Simulation summary

Cd2Sn2Sb3As (110) (C2) (top layer Cd, then As) was studied in r2SCAN+rVV10, where its work function Φ equals 4.83 eV.

Within r2SCAN with HSE06 band edges, Ge on B's site in AgBO2 (Cc) (remark: further charges may be stable) is found to have a (-1/0) charge transition level above the VBM of 1.15 eV and a (-1/0) charge transition level below the CBM of 1.63 eV.

Within HSE06, the (010) surface of Y2Si4CN6 (P21/c) (ending in Si over 2 N, from the bulk band edges) is found to have an electron affinity (EA) of 0.30 eV.

Within r2SCAN+U, MgAlCrO4 (110) (Imma) (top layer a half-occupied layer of Mg, then AlCrO4, from the bulk band edges) is found to have an electron affinity (EA) of 1.74 eV.

L12 NiPt3 (110) (Pm-3m) (top layer 2 Pt, then NiPt) was studied in r²SCAN, where its work function Φ equals 5.01 eV.

Within r2SCAN with HSE06 band edges, a germanium vacancy (V_{Ge}) in BaRh2Ge4S6 (Pbca) (8c (0.08, 0.62, 0.92)) (remark: further charges may be stable) is found to have a zero-phonon line energy E_ZPL for capture of a hole by the defect with charge -2 of 1.08 eV, a lattice reorganization energy λ (h⁺ capture, initial q = -2) of 0.19 eV, a mean phonon energy ħω for hole capture at q = -2 of 23 meV, a lower bound on the electron–phonon coupling strength (Huang–Rhys S) for hole capture at defect charge -2 of 8.5, a classical energy barrier for hole capture by multiphonon emission at charge -2 of 1.02 eV and a vertical emission energy for radiative hole capture by the -2 state of 0.89 eV.

Within r²SCAN, the (100) surface of La3Bi5O12 (I-43m) (ending in half a plane of La2Bi4 over Bi) is found to have an energy of filled surface states above the top of the valence band of 0.21 eV and a directionally averaged tensile surface stress of 0.3 N/m.

Ho on Sr's site in SrMg3TiN4 (I41/a) was studied in r2SCAN with HSE06 band edges (remark: further charges may be stable), where its number of unpaired electrons outside 4f shells in charge state +1 equals 0.00 and its number of unpaired electrons outside 4f shells in charge state 0 equals 1.